Simulation summary

We ran r2SCAN on SrAgIn4 [#63] and found that its number of 4d electrons per silver atom in filled states is 9.7, its occupied Ag 4d band centre relative to E_F is -5.56 eV, its number of 5s electrons per indium atom in filled states is 1.3, its occupied In 5s band centre relative to E_F is -5.31 eV, its number of 5p electrons per indium atom in filled states is 2.2 and its occupied In 5p band centre relative to E_F is -2.88 eV.
When InB4O7 [#31] is calculated with r2SCAN, the number of 5s electrons per indium atom in filled states is 1.1, the normalized first moment of the occupied In 5s projected density of states about the VBM is -3.11 eV, the number of 5p electrons per indium atom in filled states is 0.7, the normalized first moment of the occupied In 5p projected density of states about the VBM is -4.56 eV, the number of 2p electrons per boron atom in filled states is 1.1 and the normalized first moment of the occupied B 2p projected density of states about the VBM is -8.12 eV.